DFT results

* InGaZnO₄ in the amorphous state, Zn atom (bonded to 4 O; to 5 O without the defect; 2.67 Å from the defect) at an O vacancy (charge 0; the missing O was bonded to 2 Ga and 1 Zn; nearest metals Ga at 2.3 Å, Zn at 2.7 Å, Ga at 3.1 Å, Ga at 3.2 Å and Zn at 3.5 Å): HSE06 on r2SCAN geometries (remark: such values missed their lab check; a learned potential made the glass; includes a lasting rearrangement of the glass) C_Q(⁶⁷Zn) -27.4 MHz
* amorphous In-Ga-Zn-O (In:Ga:Zn = 1:3:2), Zn atom (bonded to 4 O; to 3 O without the defect; 3.06 Å from the defect) at an O vacancy (charge 0; the missing O was bonded to 3 In and 1 Ga; nearest metals Ga at 1.7 Å, In at 2.2 Å, In at 2.5 Å, In at 2.6 Å and Zn at 3.1 Å): HSE06 on r2SCAN geometries (remark: such values missed their lab check; a learned potential made the glass) C_Q(⁶⁷Zn) 21.4 MHz
* amorphous In-Ga-Zn oxide (In:Ga:Zn = 5:1:6), Zn atom (bonded to 4 O at 1.95 to 2.10 Å), defect-free, quenched sample 2: r2SCAN (remark: such values missed their lab check; a learned potential made the glass) C_Q(⁶⁷Zn) -21.5 MHz, EFG tensor asymmetry 0.25
* amorphous In-Ga-Zn-O (In:Ga:Zn = 1:1:4), Zn atom (bonded to 4 O; to 5 O without the defect; 3.47 Å from the defect) at an O vacancy (charge 0; the missing O was bonded to 4 Zn; nearest metals Zn at 1.5 Å, Zn at 1.8 Å, Zn at 1.9 Å, Zn at 2.8 Å and Zn at 3.3 Å): r2SCAN (remark: such values missed their lab check; a learned potential made the glass) C_Q(⁶⁷Zn) 40.2 MHz, EFG tensor asymmetry 0.56
* amorphous In-Ga-Zn-O (In:Ga:Zn = 1:3:6), Zn atom (bonded to 4 O at 1.92 to 2.01 Å), pristine structure from quench run 4: r2SCAN with semicore states (remark: such values missed their lab check; a learned potential made the glass) C_Q(⁶⁷Zn) -15.1 MHz
* amorphous In-Ga-Zn oxide (In:Ga:Zn = 2:1:2), Zn atom (bonded to 4 O; 4.00 Å from the defect) at an O vacancy holding one H (charge +1; as H on metal; the missing O was bonded to 1 In, 1 Ga and 1 Zn; nearest metals Ga at 1.8 Å, Zn at 1.9 Å, In at 2.2 Å, In at 3.5 Å and Ga at 3.5 Å): LAK on r2SCAN geometries (remark: such values missed their lab check; a learned potential made the glass) C_Q(⁶⁷Zn) 30.8 MHz
* amorphous In-Ga-Zn-O (In:Ga:Zn = 4:2:3), Zn atom (bonded to 4 O; 3.26 Å from the defect) at interstitial H (charge +1; as a hydroxyl; nearest metals Ga at 2.3 Å, Zn at 2.4 Å, Ga at 2.8 Å, In at 3.1 Å and Zn at 3.2 Å): HSE06 on r2SCAN geometries (remark: such values missed their lab check; a learned potential made the glass) C_Q(⁶⁷Zn) 50.9 MHz
* amorphous In-Ga-Zn-O (In:Ga:Zn = 1:1:2), Zn atom (bonded to 4 O; 3.47 Å from the defect) at an O vacancy holding one H (charge +1; as H on metal; the missing O was bonded to 1 In and 3 Zn; nearest metals Zn at 1.8 Å, In at 2.1 Å, Zn at 2.3 Å, Zn at 2.5 Å and Zn at 3.6 Å): LAK on r2SCAN geometries (remark: such values missed their lab check; a learned potential made the glass) C_Q(⁶⁷Zn) -21.0 MHz